{"compound": "tetragonal FeIr3Ga2 intermetallic", "space_group": "P4/mmm", "method": "mBEEF", "electronic density of states near the Fermi level (within about 0.2 eV) [states/eV per atom]": 0.302, "spin polarization near EF [%]": -39.78, "largest atomic spin magnetic moment [μB]": 3.335}
{"compound": "monoclinic tungsten molybdenum nitride (W7MoN8)", "space_group": "P2", "method": "DFT-HSE06", "electronic density of states near the Fermi level (within about 0.4 eV) [states/eV per atom]": 0.421}
{"compound": "orthorhombic lead tin selenide (PbSnSe2)", "space_group": "Cmmm", "system": "(0 0 1) face, t_film = 15.1 Å", "method": "PET-OMAD-S (machine-learned potential)", "surface energy σ [J m⁻²]": 0.23}
{"compound": "In4AsSb3", "space_group": "Pm", "system": "neutral Sb-on-In antisite (site 1 of 4), 32-atom cell, from the pure elements", "method": "r²SCAN+rVV10", "remark": "doubtful", "formation energy [eV]": 1.63}
{"compound": "tetragonal tantalum tungsten carbide (Ta2WC3)", "space_group": "I4/mmm", "system": "(1 1 0) face, t_film = 8.8 Å", "method": "DFT-PBEsol", "work function φ [eV]": 3.92}
{"compound": "rhombohedral MgYAu4Zn2 intermetallic", "space_group": "R-3m", "method": "DFT-r2SCAN", "electronic density of states near the Fermi level (within about 0.4 eV) [states/eV per atom]": 0.352}
{"compound": "SrLaZn2Si2", "space_group": "P-3m1", "method": "WC", "ΔEf [eV per atom]": -0.56}
{"compound": "hexagonal chromium dinitride", "space_group": "P-6m2", "system": "neutral native N interstitial (N_i), in the nitrogen-rich limit, using a cell of 36 atoms", "method": "DFT-r2SCAN", "remark": "doubtful", "formation energy [eV]": 7.56}
{"compound": "Cd5STe4", "space_group": "I4/m", "method": "DFT-r2SCAN", "electronic density of states near the Fermi level (within about 0.4 eV) [states/eV per atom]": 0.315}
{"compound": "In4Al3N7", "space_group": "I-4m2", "method": "PET-OMat-S (machine-learned potential)", "C44 [GPa]": 102.8, "isotropic Poisson ratio (VRH)": 0.275, "HV (empirical estimate) [GPa]": 11.70}
{"compound": "monoclinic strontium vanadium oxide (SrV2O5)", "space_group": "P2_1/m", "system": "Na incorporated on the Sr sublattice (Na_Sr), substitution level 1/4", "method": "PBEsol+DMFT", "largest long-lived d-shell local moment in the paramagnetic state [μB]": 0.993, "maximum short-time (τ = 0) d-shell moment [μB]": 1.586}
{"compound": "tetragonal Ni2InSnBi2 intermetallic", "space_group": "P4_2/mcm", "method": "DFT-r2SCAN", "volume per atom [A^3/atom]": 22.1}
{"compound": "CdZnSeTe", "space_group": "I212121", "method": "DD-r²SCANH", "computed max. energy gap near EF [eV]": 1.808, "computed gap between the highest occupied and lowest unoccupied levels [eV]": 1.808}
{"compound": "monoclinic Al2Ga4P3Sb3", "space_group": "Cm", "method": "PET-MAD-S 1.6 (machine-learned potential)", "ΔEf [eV per atom]": -0.33}
{"compound": "TiMnSb", "space_group": "P4/nmm", "system": "(100) surface, 4.1 Å film", "method": "DFT-PBEsol", "electronic density of states near the Fermi level (within about 0.2 eV) [states/eV per atom]": 1.131}
{"compound": "Y3Pd2Sn3", "space_group": "P-62m", "method": "optB88-vdW", "computed E_gap [eV]": 0.00}
{"compound": "magnesium indium arsenide (MgIn2As2)", "system": "slab model of the (10-10) surface, ca. 10 Å thick, in the ordered crystal's own setting, outermost In sites occupied by Ga", "method": "DFT-PBEsol", "remark": "doubtful", "electronic density of states near the Fermi level (within about 0.2 eV) [states/eV per atom]": 0.589}
{"compound": "trigonal sodium lithium beryllium phosphide (NaLiBe2P2)", "space_group": "P-3m1", "system": "(11-20) face, t_film = 5.5 Å", "method": "MACE-MPA-0+D3(BJ) (machine-learned potential)", "surface energy σ [J m⁻²]": 1.21}
{"compound": "MoCu5", "space_group": "P4/mmm", "system": "Au substituting for Cu (site 2 of 3), 1 in 45", "method": "DFT-PBEsol", "remark": "doubtful", "electronic density of states near the Fermi level (within about 0.4 eV) [states/eV per atom]": 0.473}
{"compound": "rhombohedral Ag6InAl intermetallic", "space_group": "R-3", "system": "(11-20) face, t_film = 3.8 Å", "method": "MACE-MPA-0 (machine-learned potential)", "surface energy σ [J m⁻²]": 0.70}
{"compound": "monoclinic indium bismuth sulfide (InBiS2)", "space_group": "C2/m", "system": "(0 1 0) face, t_film = 5.6 Å", "method": "DFT (LDA)", "electron affinity [eV]": 4.76}
{"compound": "tetragonal MgCo5Ga4 intermetallic", "space_group": "P4/mmm", "system": "(1 1 0) face, t_film = 4.1 Å", "method": "DFT-r2SCAN", "remark": "doubtful", "total magnetic moment per atom [Bohr magnetons per atom]": 0.72}
{"compound": "WP2", "space_group": "Cmc21", "system": "Au substituting for W, 1 in 12", "method": "DFT-r2SCAN", "electronic density of states near the Fermi level (within about 0.4 eV) [states/eV per atom]": 0.210}
{"compound": "cubic ZrNi4Ag intermetallic", "space_group": "F-43m", "system": "Au incorporated on the Ag sublattice (Au_Ag), substitution level 1/4", "method": "MS0", "electronic density of states near the Fermi level (within about 0.4 eV) [states/eV per atom]": 0.615}
{"compound": "tetragonal CoCu5Al intermetallic", "space_group": "I4mm", "method": "EAM (force field)", "minimum optical phonon frequency ω_min at the Γ point (imaginary modes negative) [1/cm]": 60.90}
{"compound": "orthorhombic SnSCNF", "space_group": "Pnma", "method": "r²SCAN+rVV10", "volume per atom [A^3/atom]": 19.3}
{"compound": "cubic CrRh3 intermetallic", "space_group": "Pm-3m", "method": "MGGAC", "electronic density of states near the Fermi level (within about 0.4 eV) [states/eV per atom]": 0.967, "spin polarization near EF [%]": 22.54, "largest atomic spin magnetic moment [μB]": 2.909}
{"compound": "cubic MgScNiCu intermetallic", "space_group": "F-43m", "system": "(1 1 0) face, t_film = 6.6 Å", "method": "DFT-HSE06", "remark": "doubtful: it includes the strain energy of another functional's geometry", "surface energy σ [J m⁻²]": 1.28}
{"compound": "orthorhombic zirconium tin selenide (ZrSnSe4)", "space_group": "Imm2", "system": "isolated sheet, 2 monolayers", "method": "vdW-DF-cx", "remark": "doubtful", "electron affinity [eV]": 5.38}
{"compound": "orthorhombic Al2BP3", "space_group": "Imm2", "system": "(1 0 0) face, t_film = 5.4 Å", "method": "HSE12s", "electron affinity [eV]": 5.09}
{"compound": "scheelite lutetium orthovanadate", "system": "K incorporated on the Lu sublattice (K_Lu), substitution level 1/8", "method": "DFT-r2SCAN", "total spin moment ms of the cell [μB]": 2, "largest atomic spin magnetic moment [μB]": 0.132}
{"compound": "monoclinic thallium mercury bromide (Tl2HgBr4)", "space_group": "C2/m", "system": "(0 0 1) face, t_film = 14.8 Å", "method": "BEEF-vdW", "remark": "doubtful: it includes the strain energy of another functional's geometry", "surface energy σ [J m⁻²]": 0.09}